First-principles data

r2SCAN ΔSCF on HSE06 geometries gives a Si atom (bonded to 1 H at 1.48 Å, 1 O at 1.64 Å and 2 Si at 2.33 Å; 0.6 Å into the Si from the Si/SiO2 interface at the channel's upper face) in a stack of Al-doped HfO2/SiO2 on Si(001) (remark: atoms' shifts narrowly missed their lab check; one small model of the interface; the frozen core made Si's shifts 12% too large in test molecules) a silicon 2p binding energy minus its average over the interior of the Si layer of 0.94 eV. rev-vdW-DF2//r2SCAN+rVV10 predicts that SiMe3(NMe2) adsorbed on Si(110), with one H on each top Si atom (coverage 0.80 per nm², intact) (remark: not checked against measurements) has an adsorption energy, defined as E(adsorbate/surface) − E(surface) − E(free adsorbate) of -0.44 eV. LAK on r2SCAN geometries predicts that 4H-SiC (P63mc) doped with gallium to 1.0×10²¹ cm⁻³ (2.08% of the carbon sites) (neutral dopant in a periodic supercell, hexagonal site with 4 Si neighbors, undoped r2SCAN lattice parameters, 3m site symmetry, without SOC) (remark: not checked against measurements; another form is close in energy, and other methods may prefer it; the valence band edge is ill-defined) has a doping-induced valence-band-edge shift ΔEv for the lowest split component (majority spin) of -0.216 eV, a spectral weight of the lowest majority-spin VBM-derived level of 67 %, a doping-induced shift of the second-lowest level of the split valence band edge (majority spin) of 0.809 eV and a spectral weight of the second-lowest-energy component of the split valence band maximum in the majority-spin channel of 27 %. scalar-relativistic r2SCAN predicts that the Ne–Kr pair (neutral atoms, isolated) (spin-polarized (unrestricted), lowest state found) has a S² expectation value at an internuclear distance of 2.8 Å of 0.00 and a S² expectation value at an internuclear distance of 3 Å of 0.00. HSE06 gives an O vacancy with added F near the interface of amorphous Al2O3 on amorphous InGaZn4O7 (0.1 Å into the amorphous Al2O3 from interface 1) (remark: one site in one model; not checked against measurements) a detachment energy of fluorine as a free atom, with the charge state staying at +1 of 6.51 eV. HISS gives a substitutional nitrogen impurity (N_O) in amorphous In-Ga-Zn-O of composition In:Ga:Zn = 3:2:1 (O site with bonds of 1.89 Å to Ga, 1.94 Å to Zn, and 2.18 and 2.49 Å to In before substitution) (remark: a learned potential made the glass; not checked against measurements, and a related check on crystals missed; a single hole may be bound too weakly; one site in one model) a correlation energy U of 0.44 eV. harmonic transition-state theory on optB88-vdW//rev-vdW-DF2 predicts that the reaction (CH3)3CNH2* → (CH3)3CNH* + H* on Si-terminated TaSi2(10-12) (remark: the same calculation in rev-vdW-DF2 missed its lab check on barriers) has a 200 °C forward rate constant, log10(k/s⁻¹) of 4.7, a 300 °C forward rate constant, log10(k/s⁻¹) of 6.2, a 400 °C forward rate constant, log10(k/s⁻¹) of 7.2, a log10 of the backward rate constant in site⁻¹ s⁻¹ at 300 °C and unit coverages of -0.4 and a common logarithm of the reaction probability per molecule striking the surface from the gas at 300 °C of -1.3. B2GP-PLYP-D3(BJ)//ωB97X-D3(BJ) gives the reaction GaF2Br(g) + e⁻ → GaFBr⁺(g) + F⁻(g) + e⁻ (remark: not checked against measurements) a minimum energy thermochemically required for the reaction at 0 K of 10.16 eV.